rhombohedral V₁₅AlMg₈O₃₂ (space group R3̄m); r2SCAN+U; volumetric mass density: 4.18 g/cm3; formation energy with respect to competing phases: 3 meV/atom